First-principles data

Crystal	Space group	Case	Method	Remark	Result
MoW2Nb3	P4/mmm, No. 123	-	GGA-PBEsol	-	density of states within about 0.4 eV of the Fermi level 0.695 states/eV per atom
ordered Sn0.8Ge0.2S0.9Se0.1	P1, No. 1	neutral antisite Sn on the Ge sublattice (SnGe) (next to 5 S and 1 Se), 40-atom supercell, elemental reference states	r²SCAN	doubtful: it includes the strain energy of another functional's geometry	defect formation energy -0.35 eV
ordered Li2Si0.5Ge0.5S3	Cm, No. 8	-	GGA-PBEsol	-	hole mass (harmonic mean over directions) 0.993 m_e; shear modulus (Hill average) 10.33 GPa; Young's modulus (Hill average) 28.52 GPa; highest zone-centre vibration of the computed cell 584.5 cm⁻¹; median energy of the optical transitions 6.398 eV; energy of mixing from Li2GeS3 and Li2SiS3 in the Imm2 structure -0.869 meV/atom
Sn2In5	C2/m, No. 12	-	PET-OMAD-S (machine-learned potential)	-	lowest optical phonon at the zone centre (negative if imaginary) 39.23 cm⁻¹
ordered MoReS2.5Te1.5	Pm, No. 6	O incorporated on the S sublattice (OS) (site 4 of 5), 1 out of 10	rVV10	-	substitution energy -0.88 eV
Mo6V	R-3m, No. 166	neutral Mo monovacancy (v(Mo)) (next to 5 Mo and 3 V), in the molybdenum-rich limit, using a cell of 28 atoms	r2SCAN+D3(BJ)	doubtful	defect formation energy 4.05 eV
Ca6NiSb2	P-62m	(10-10) surface, 7.1 Å film	MS-PBEl	-	work function 2.74 eV
rock-salt ZrN	Fm-3m	In substituting for Zr, 1 in 16	r2SCAN+D3(BJ)-ATM	-	substitution energy 5.04 eV
MoVSb4	Cm, No. 8	Bi incorporated on the Sb sublattice (Bi(Sb)) (next to 2 Mo, 3 Sb and 1 V), 1 out of 24	r²SCAN	-	density of states within about 0.4 eV of the Fermi level 0.491 states/eV per atom
FeRbS2O8	P-3, No. 147	neutral antisite Fe on the S sublattice (FeS), 36-atom supercell, elemental reference states	GGA-PBEsol	not the ground state	defect formation energy 3.03 eV
NbLi3O4 (010)	Pmn21, No. 31	11.2 Å thick film	LDA	-	calculated band gap 5.22 eV
Al2Ru4Sc3Lu3	I4/mmm, No. 139	-	r²SCAN	-	density of states within about 0.4 eV of the Fermi level 0.474 states/eV per atom; energy of mixing from Sc3Ru2Al and Lu3Ru2Al in the P4/mmm structure 12.49 meV/atom
ordered KSn2Se0.5S3.5	P1, No. 1	-	PET-MAD-S 1.6 (machine-learned potential)	-	shear modulus (Hill average) 8.83 GPa; Young's modulus (Hill average) 22.79 GPa; highest zone-centre vibration of the computed cell 386.8 cm⁻¹; energy of mixing from KSn2Se4 and KSn2S4 in the Cm structure 0.967 meV/atom; Poisson's ratio (Hill average) 0.291; longitudinal speed of sound in a polycrystal 2.982 km/s
AlSc3O	Pmmm, No. 47	-	GGA-PBEsol	-	volume 16.7 Å³/atom
Zn2PdCaGe	C2, No. 5	Au incorporated on the Zn sublattice (AuZn) (5-fold site), 1 out of 10	SOGGA	doubtful: it includes the strain energy of another functional's geometry	substitution energy -0.40 eV
Ni2ScP2 (100)	I4/mmm, No. 139	7.4 Å thick film	vdW-DF-cx	doubtful: it includes the strain energy of another functional's geometry	surface energy 1.90 J/m2
Ga2ZrSc2	P4/mbm, No. 127	-	PET-OMAD-S (machine-learned potential)	-	shear modulus (Hill average) 39.08 GPa; Young's modulus (Hill average) 100.6 GPa; elastic constant C11 135.4 GPa; elastic constant C12 59.95 GPa; elastic constant C13 62.81 GPa; elastic constant C33 85.14 GPa
Ga4PdIr3Y2	P-4m2, No. 115	neutral antisite Pd on the Ir sublattice (PdIr) (4-fold site), periodic cell with 30 atoms	GGA-PBEsol	-	density of states within about 0.4 eV of the Fermi level 0.567 states/eV per atom
GeS (11-20)	R3m, No. 160	9.4 Å thick film	GGA-PBEsol	-	mean distance to the nearest neighbour 2.382 Å; distance between the film's outermost nuclei 7.350 Å; shortest distance between two atoms 2.279 Å
HfTi3Al2C2	P3m1	neutral C interstitial, 32-atom cell, from the pure elements	r²SCAN	-	defect formation energy 0.99 eV
PdCoTi2 (110)	P4/mmm, No. 123	7.9 Å thick film	r²SCAN	doubtful	density of states within about 0.2 eV of the Fermi level 0.823 states/eV per atom; spin polarisation near the Fermi level 13.18 %; largest spin moment on one atom 1.437 μB
chalcopyrite ZnSiP2	I-42d	Mn substituting for Si, 1 in 10	PET-OMat-S (machine-learned potential)	-	substitution energy 1.34 eV
SrGeSe3	C2/m	neutral Ge-on-Sr antisite, 30-atom cell, from the pure elements	AM05	doubtful: it includes the strain energy of another functional's geometry	defect formation energy 3.93 eV
Co6Ir	P-6m2, No. 187	Fe incorporated on the Ir sublattice (FeIr), x_Fe = 16.7%	GGA-PBEsol	-	density of states within about 0.4 eV of the Fermi level 1.094 states/eV per atom; spin polarisation near the Fermi level -27.74 %; largest spin moment on one atom 2.136 μB
Sc2RuCo	P4/mmm	(110) surface, 6.6 Å film	r²SCAN	-	surface energy 2.13 J/m2
InRh2Mn	Fm-3m, No. 225	-	HSE06	not the ground state	density of states within about 0.4 eV of the Fermi level 0.263 states/eV per atom; spin polarisation near the Fermi level -16.14 %; largest spin moment on one atom 4.355 μB
IrGe4	P3121	Be substituting for Ir, 1 in 6	HSE06	-	substitution energy 3.61 eV
Al4Zn3Ba	P4/mmm, No. 123	Ga incorporated on the Al sublattice (GaAl), 1 out of 16	r2SCAN+D3(BJ)-ATM+SOC	doubtful: it includes the strain energy of another functional's geometry	substitution energy -0.13 eV
Ta2NiAl3	P63/mmc	-	GGA-PBEsol	-	lowest optical phonon at the zone centre (negative if imaginary) 112.6 cm⁻¹
InFe2Zr2	P4/mbm, No. 127	Na incorporated on the Zr sublattice (NaZr), 1 out of 12	r2SCAN+rVV10	-	substitution energy 2.53 eV
Ni2PdPt	-	thin (11-20)-oriented layer, around 8 angstroms thick, outermost palladium swapped out for zinc	GGA-PBEsol	-	density of states within about 0.2 eV of the Fermi level 1.409 states/eV per atom; spin polarisation near the Fermi level -64.61 %; largest spin moment on one atom 0.817 μB
Mg2Y2Cu	Ibam	(010) surface, 13.5 Å film	LDA	-	work function 3.17 eV